Task: estimate the r2SCAN meta-GGA result for Ru5RhAl6 (Cmmm).
Answer: plasma frequency ωp 6.41 eV, root-mean-square Fermi velocity 5.49 ×10⁵ m/s, ρλ 7.51 ×10⁻¹⁶ Ω m², minimum plasma energy ħω_p 6.00 eV, maximum Drude plasma frequency 6.67 eV and ρλ along the most favorable axis 6.69 ×10⁻¹⁶ Ω m²

Q: What does r2SCAN+U give for tetragonal HfCoSr2O6 (P4/mmm)?
A: The plasma frequency ωp is 2.09 eV, the root-mean-square Fermi velocity is 5.28 ×10⁵ m/s, the ρλ is 61.3 ×10⁻¹⁶ Ω m², the minimum plasma energy ħω_p is 1.53 eV, the maximum Drude plasma frequency is 2.31 eV and the ρλ along the most favorable axis is 50.8 ×10⁻¹⁶ Ω m².

Task: estimate the r2SCAN meta-GGA result for tetragonal CuZr4Hf (P4/mmm).
Answer: plasma frequency ωp 3.78 eV, root-mean-square Fermi velocity 3.23 ×10⁵ m/s, ρλ 12.3 ×10⁻¹⁶ Ω m², minimum plasma energy ħω_p 2.97 eV, maximum Drude plasma frequency 4.13 eV and ρλ along the most favorable axis 10.1 ×10⁻¹⁶ Ω m²

Q: What does r2SCAN meta-GGA give for La3In (I4/mmm)?
A: The plasma frequency ωp is 3.76 eV, the root-mean-square Fermi velocity is 3.66 ×10⁵ m/s, the ρλ is 14.1 ×10⁻¹⁶ Ω m², the minimum plasma energy ħω_p is 3.66 eV, the maximum Drude plasma frequency is 3.80 eV and the ρλ along the most favorable axis is 13.8 ×10⁻¹⁶ Ω m².

Q: What does r2SCAN meta-GGA give for tetragonal PtMn4Hf5 (P4/mmm)?
A: The plasma frequency ωp is 3.28 eV, the root-mean-square Fermi velocity is 2.99 ×10⁵ m/s, the ρλ is 15.4 ×10⁻¹⁶ Ω m², the minimum plasma energy ħω_p is 1.48 eV, the maximum Drude plasma frequency is 3.88 eV and the ρλ along the most favorable axis is 11.2 ×10⁻¹⁶ Ω m².

Task: estimate the r2SCAN meta-GGA result for hexagonal Ni4LaCaGe2 (P-6m2).
Answer: plasma frequency ωp 5.17 eV, root-mean-square Fermi velocity 5.75 ×10⁵ m/s, ρλ 11.2 ×10⁻¹⁶ Ω m², minimum plasma energy ħω_p 1.98 eV, maximum Drude plasma frequency 6.18 eV and ρλ along the most favorable axis 8.00 ×10⁻¹⁶ Ω m²

Task: estimate the r2SCAN meta-GGA result for tetragonal Ni2TiZr2 (P4/mbm).
Answer: plasma frequency ωp 2.27 eV, root-mean-square Fermi velocity 1.75 ×10⁵ m/s, ρλ 18.6 ×10⁻¹⁶ Ω m², minimum plasma energy ħω_p 1.68 eV, maximum Drude plasma frequency 3.13 eV and ρλ along the most favorable axis 10.3 ×10⁻¹⁶ Ω m²

Q: What does r2SCAN meta-GGA give for tetragonal AlCd3Sc4 (P4/mmm)?
A: The plasma frequency ωp is 3.36 eV, the root-mean-square Fermi velocity is 3.46 ×10⁵ m/s, the ρλ is 16.9 ×10⁻¹⁶ Ω m², the minimum plasma energy ħω_p is 2.69 eV, the maximum Drude plasma frequency is 3.64 eV and the ρλ along the most favorable axis is 14.2 ×10⁻¹⁶ Ω m².

Q: What does r2SCAN meta-GGA give for tetragonal AuPt6W (P4/mmm)?
A: The plasma frequency ωp is 3.77 eV, the root-mean-square Fermi velocity is 3.67 ×10⁵ m/s, the ρλ is 14.5 ×10⁻¹⁶ Ω m², the minimum plasma energy ħω_p is 2.61 eV, the maximum Drude plasma frequency is 4.23 eV and the ρλ along the most favorable axis is 12.1 ×10⁻¹⁶ Ω m².

Task: estimate the r2SCAN meta-GGA result for rhombohedral Ir2Li6Ge (R-3m).
Answer: plasma frequency ωp 5.34 eV, root-mean-square Fermi velocity 6.29 ×10⁵ m/s, ρλ 11.5 ×10⁻¹⁶ Ω m², minimum plasma energy ħω_p 2.70 eV, maximum Drude plasma frequency 8.43 eV and ρλ along the most favorable axis 4.81 ×10⁻¹⁶ Ω m²

Task: estimate the r2SCAN meta-GGA result for monoclinic RhNi6Mo2 (C2/m).
Answer: plasma frequency ωp 3.37 eV, root-mean-square Fermi velocity 2.97 ×10⁵ m/s, ρλ 14.2 ×10⁻¹⁶ Ω m², minimum plasma energy ħω_p 2.94 eV, maximum Drude plasma frequency 3.77 eV and ρλ along the most favorable axis 11.7 ×10⁻¹⁶ Ω m²

Task: estimate the r2SCAN meta-GGA result for tetragonal Ga3Zn4Ca (P4/mmm).
Answer: plasma frequency ωp 5.96 eV, root-mean-square Fermi velocity 9.27 ×10⁵ m/s, ρλ 13.4 ×10⁻¹⁶ Ω m², minimum plasma energy ħω_p 5.07 eV, maximum Drude plasma frequency 6.36 eV and ρλ along the most favorable axis 11.9 ×10⁻¹⁶ Ω m²

Task: estimate the r2SCAN meta-GGA result for orthorhombic Zn3Zr (Pmmn).
Answer: plasma frequency ωp 4.74 eV, root-mean-square Fermi velocity 5.12 ×10⁵ m/s, ρλ 11.6 ×10⁻¹⁶ Ω m², minimum plasma energy ħω_p 3.73 eV, maximum Drude plasma frequency 5.48 eV and ρλ along the most favorable axis 8.31 ×10⁻¹⁶ Ω m²

Task: estimate the r2SCAN meta-GGA result for hexagonal Ga6Sc2Y (P6/mmm).
Answer: plasma frequency ωp 4.89 eV, root-mean-square Fermi velocity 6.84 ×10⁵ m/s, ρλ 14.4 ×10⁻¹⁶ Ω m², minimum plasma energy ħω_p 4.50 eV, maximum Drude plasma frequency 5.58 eV and ρλ along the most favorable axis 11.3 ×10⁻¹⁶ Ω m²

Task: estimate the r2SCAN+rVV10 result for La3IrSb (Pnma).
Answer: plasma frequency ωp 1.63 eV, root-mean-square Fermi velocity 1.94 ×10⁵ m/s, ρλ 37.8 ×10⁻¹⁶ Ω m², minimum plasma energy ħω_p 1.35 eV, maximum Drude plasma frequency 2.07 eV and ρλ along the most favorable axis 24.1 ×10⁻¹⁶ Ω m²

Task: estimate the r2SCAN meta-GGA result for Y2W2C3 (C2/m).
Answer: plasma frequency ωp 2.90 eV, root-mean-square Fermi velocity 3.64 ×10⁵ m/s, ρλ 22.8 ×10⁻¹⁶ Ω m², minimum plasma energy ħω_p 2.44 eV, maximum Drude plasma frequency 3.15 eV and ρλ along the most favorable axis 19.6 ×10⁻¹⁶ Ω m²

Task: estimate the r2SCAN meta-GGA result for Co3Mn3S8 (R-3m).
Answer: plasma frequency ωp 1.38 eV, root-mean-square Fermi velocity 1.92 ×10⁵ m/s, ρλ 58.1 ×10⁻¹⁶ Ω m², minimum plasma energy ħω_p 1.25 eV, maximum Drude plasma frequency 1.61 eV and ρλ along the most favorable axis 44.3 ×10⁻¹⁶ Ω m²

Task: estimate the r2SCAN meta-GGA result for rhombohedral Zn16PtSc2 (R3m).
Answer: plasma frequency ωp 3.44 eV, root-mean-square Fermi velocity 4.41 ×10⁵ m/s, ρλ 20.3 ×10⁻¹⁶ Ω m², minimum plasma energy ħω_p 3.22 eV, maximum Drude plasma frequency 3.85 eV and ρλ along the most favorable axis 16.4 ×10⁻¹⁶ Ω m²

Task: estimate the r2SCAN meta-GGA result for Mg17AgAl11 (Cm).
Answer: plasma frequency ωp 4.02 eV, root-mean-square Fermi velocity 6.23 ×10⁵ m/s, ρλ 20.5 ×10⁻¹⁶ Ω m², minimum plasma energy ħω_p 3.96 eV, maximum Drude plasma frequency 4.12 eV and ρλ along the most favorable axis 19.6 ×10⁻¹⁶ Ω m²

Q: What does r2SCAN meta-GGA give for tetragonal Au4Ta3 (I4/mmm)?
A: The plasma frequency ωp is 3.31 eV, the root-mean-square Fermi velocity is 3.22 ×10⁵ m/s, the ρλ is 15.6 ×10⁻¹⁶ Ω m², the minimum plasma energy ħω_p is 1.75 eV, the maximum Drude plasma frequency is 3.86 eV and the ρλ along the most favorable axis is 11.4 ×10⁻¹⁶ Ω m².

Q: What does r2SCAN meta-GGA give for Sc5In2Sb (I4/mcm)?
A: The plasma frequency ωp is 2.01 eV, the root-mean-square Fermi velocity is 2.25 ×10⁵ m/s, the ρλ is 30.9 ×10⁻¹⁶ Ω m², the minimum plasma energy ħω_p is 1.91 eV, the maximum Drude plasma frequency is 2.20 eV and the ρλ along the most favorable axis is 27.5 ×10⁻¹⁶ Ω m².

Task: estimate the r2SCAN meta-GGA result for monoclinic Al9Cu3Ca2 (C2/c).
Answer: plasma frequency ωp 3.09 eV, root-mean-square Fermi velocity 3.99 ×10⁵ m/s, ρλ 22.2 ×10⁻¹⁶ Ω m², minimum plasma energy ħω_p 2.93 eV, maximum Drude plasma frequency 3.38 eV and ρλ along the most favorable axis 19.1 ×10⁻¹⁶ Ω m²

Task: estimate the r2SCAN meta-GGA result for orthorhombic In2Sc (Pnma).
Answer: plasma frequency ωp 3.46 eV, root-mean-square Fermi velocity 3.90 ×10⁵ m/s, ρλ 17.6 ×10⁻¹⁶ Ω m², minimum plasma energy ħω_p 2.86 eV, maximum Drude plasma frequency 3.77 eV and ρλ along the most favorable axis 14.8 ×10⁻¹⁶ Ω m²

Q: What does r2SCAN meta-GGA give for Y3Pd7Si4 (C2/m)?
A: The plasma frequency ωp is 2.76 eV, the root-mean-square Fermi velocity is 3.49 ×10⁵ m/s, the ρλ is 24.3 ×10⁻¹⁶ Ω m², the minimum plasma energy ħω_p is 2.28 eV, the maximum Drude plasma frequency is 3.29 eV and the ρλ along the most favorable axis is 16.3 ×10⁻¹⁶ Ω m².